Computed values

crystal  symmetry  system  functional  E<sub>vac</sub> − E<sub>VBM</sub> [eV]
AlAsGaN (11-20) surface  #160  3.6 Å film  PBE+D3  5.6